Compound & Space group & Functional & Result \\
\hline
RaSrHfSnO$_{6}$ & F$\bar{4}$3m & DFT-r2SCAN & distance to the next valence band 0.00 eV \\
KSnSbTe$_{3}$ & P2$_{1}$/m & r2SCAN+rVV10 & formation energy -0.48 eV/atom \\
ThPu$_{2}$Se$_{3}$ & C2/m & r2SCAN+rVV10 & states at Fermi level with spin-orbit coupling 0.54 per eV per atom \\
BaTe$_{6}$ & P2$_{1}$/m & r2SCAN+rVV10 & resistivity times mean free path along worst axis 673 ×10⁻¹⁶ Ω m² \\
CaLaZn & I4mm & DFT-r2SCAN & elastic constant (C11) 55.2 GPa; elastic constant (C12) 13.4 GPa; elastic constant (C13) 21.4 GPa; elastic constant (C33) 47.9 GPa; elastic constant (C44) 21.3 GPa; elastic constant (C66) 26.0 GPa \\
CdIr$_{2}$F$_{12}$ & C2/c & DFT-r2SCAN & nearest neighbours (Ir–F) 1.82 Å; nearest neighbours (Cd–F) 2.28 Å \\
W2FeIr9 & P4/mmm & DFT-r2SCAN & nearest neighbours (W–Ir) 2.65 Å; nearest neighbours (Ir–Ir) 2.71 Å; nearest neighbours (Fe–Ir) 2.73 Å \\
α-diniobium carbide & Pnma & DFT-r2SCAN & field gradient Vzz (C) -0.38 ×10²¹ V/m²; field gradient's asymmetry (C) 0.81 \\